Simulation summary

We ran DFT-HSE06 on a neutral Y interstitial in YAgSeTe (space group Cmm2) (32-atom cell, from the pure elements) (remark: doubtful: it includes the strain energy of another functional's geometry) and found that its defect formation energy is 0.14 eV.

When a neutral Al antisite on the As site (next to 4 In) in AlAs4In4Sb (space group No. 119) (30-atom cell, from the pure elements) is calculated with DFT-PBEsol, the defect formation energy is 2.21 eV.

When a neutral Zn vacancy in chalcopyrite GeSb2Zn (space group No. 122) (32-atom cell, from the pure elements) is calculated with PET-MAD-S 1.6 (machine-learned potential), the defect formation energy is 1.45 eV.

When a neutral Bi antisite on the Pd site (site 7 of 7) in BiCuPd14 (space group No. 38) (32-atom cell, from the pure elements) is calculated with DFT-HSE06 (remark: doubtful: it includes the strain energy of another functional's geometry), the defect formation energy is -1.37 eV.

When a neutral Hf vacancy in HfMgN4Sc2 (space group No. 10) (32-atom cell, from the pure elements) is calculated with DFT-PBEsol, the defect formation energy is 11.08 eV.

We ran DFT-r2SCAN on a neutral Se vacancy in MoS6Se2W3 (space group No. 187) (36-atom cell, from the pure elements) (remark: doubtful: it includes the strain energy of another functional's geometry) and found that its defect formation energy is 2.56 eV.

We ran DFT-r2SCAN on a neutral Co-on-P antisite in CoPSe (space group P213) (48-atom cell, from the pure elements) and found that its defect formation energy is 3.18 eV.

When a neutral Zn vacancy (next to 4 Se) in Cd3Se4TeZn2 (space group No. 160) (40-atom cell, from the pure elements) is calculated with DFT (LDA) (remark: doubtful: it includes the strain energy of another functional's geometry), the defect formation energy is 2.99 eV.

We ran DFT (LDA) on a neutral Ca vacancy in AuCa (space group No. 63) (24-atom cell, Au-rich) (remark: doubtful: it includes the strain energy of another functional's geometry) and found that its defect formation energy is 2.03 eV.

When a neutral Sb vacancy (site 6 of 6) in Al3As2Ga5Sb6 (space group No. 6) (32-atom cell, from the pure elements) is calculated with GAM, the defect formation energy is 2.36 eV.

We ran DFT-PBEsol on a neutral Si vacancy (site 7 of 8) in GeSi11 (space group No. 42) (36-atom cell, Ge-rich) and found that its defect formation energy is 3.16 eV.

We ran optB88-vdW on a neutral S vacancy (site 6 of 6) in CdHg3S6Zn2 (space group No. 156) (36-atom cell, from the pure elements) (remark: doubtful: it includes the strain energy of another functional's geometry) and found that its defect formation energy is 1.91 eV.

We ran DFT-PBEsol on a neutral Rh-on-Cu antisite in ScRhCu2 (space group P4/mmm) (32-atom cell, from the pure elements) and found that its defect formation energy is -0.97 eV.

When a neutral Hg vacancy (site 1 of 3) in CdHg3Zn4S8 (space group P3m1) (48-atom cell, from the pure elements) is calculated with PET-OMat-S (machine-learned potential), the defect formation energy is 1.80 eV.

We ran DFT-HSE06 on a neutral H vacancy (site 2 of 2) in BrCs5H4 (space group No. 12) (30-atom cell, from the pure elements) (remark: doubtful: it includes the strain energy of another functional's geometry) and found that its defect formation energy is 0.78 eV.

We ran DFT-PBEsol on a neutral Te vacancy (site 6 of 6) in BeHg2Te3 (space group No. 156) (36-atom cell, from the pure elements) and found that its defect formation energy is 1.00 eV.

We ran DFT-HSE06 on a neutral Al vacancy (8-fold site) in Al9Ru2Y3 (space group No. 71) (28-atom cell, from the pure elements) (remark: doubtful: it includes the strain energy of another functional's geometry) and found that its defect formation energy is 2.25 eV.

When a neutral Ba antisite on the Sr site in BaCa4Sr4 (space group No. 139) (27-atom cell, from the pure elements) is calculated with DFT-HSE06 (remark: doubtful: it includes the strain energy of another functional's geometry), the defect formation energy is 0.06 eV.

We ran DFT-PBEsol on a neutral In-on-Sc antisite in ScCuIn (space group P31m) (27-atom cell, from the pure elements) and found that its defect formation energy is 1.43 eV.

We ran LAK on a neutral O vacancy in SnGeSiO6 (space group P312) (27-atom cell, from the pure elements) (remark: doubtful: it includes the strain energy of another functional's geometry) and found that its defect formation energy is 5.26 eV.

We ran PET-OMat-S (machine-learned potential) on a neutral Al antisite on the Hf site in AlCrFeHf (space group No. 216) (32-atom cell, from the pure elements) and found that its defect formation energy is 0.26 eV.

When a neutral Sb vacancy (site 3 of 3) in Al3GaIn2Sb6 (space group No. 1) (36-atom cell, from the pure elements) is calculated with DFT-PBEsol (remark: doubtful), the defect formation energy is 2.64 eV.

We ran DFT-HSE06 on a neutral vanadium vacancy (site 2 of 4) in MoV6W (space group No. 38) (32-atom cell, from the pure elements) (remark: doubtful: it includes the strain energy of another functional's geometry) and found that its defect formation energy is 3.46 eV.

When a neutral As antisite on the Ni site in As2Ni4SbSr (space group No. 123) (32-atom cell, from the pure elements) is calculated with SOGGA (remark: doubtful: it includes the strain energy of another functional's geometry), the defect formation energy is 0.54 eV.

We ran DFT-PBEsol on a neutral H interstitial defect in skutterudite Ge12LaPt4 (34-atom cell, from the pure elements) and found that its defect formation energy is 0.26 eV.

We ran rVV10 on a neutral S vacancy (site 3 of 7) in Hf3S7SeTi (space group No. 8) (36-atom cell, from the pure elements) and found that its defect formation energy is 3.21 eV.

We ran BEEF-vdW on a neutral O interstitial in Co2Ni3Al2 (space group C2/m) (28-atom cell, from the pure elements) (remark: doubtful: it includes the strain energy of another functional's geometry) and found that its defect formation energy is 0.40 eV.

We ran r2SCAN+D4 on a neutral Se antisite on the Te site (site 2 of 3) in S2SeTe3Zn6 (space group No. 8) (36-atom cell, from the pure elements) and found that its defect formation energy is -0.62 eV.

When a neutral Pt antisite on the Y site in CaPt2Y (space group No. 123) (32-atom cell, from the pure elements) is calculated with PET-OMAD-S (machine-learned potential), the defect formation energy is 2.58 eV.

We ran MS-PBEl on a neutral Sc antisite on the Nb site in Ba3Nb2O9Sc (space group No. 164) (45-atom cell, from the pure elements) (remark: doubtful: it includes the strain energy of another functional's geometry) and found that its defect formation energy is -2.85 eV.

We ran MACE-MPA-0 (machine-learned potential) on a neutral In vacancy in Ag9GaIn2 (space group No. 123) (24-atom cell, from the pure elements) and found that its defect formation energy is 0.85 eV.

We ran DFT-HSE06 on a neutral vanadium vacancy (site 3 of 3) in C2Ge2TiV3 (space group No. 156) (32-atom cell, from the pure elements) (remark: doubtful: it includes the strain energy of another functional's geometry) and found that its defect formation energy is 3.51 eV.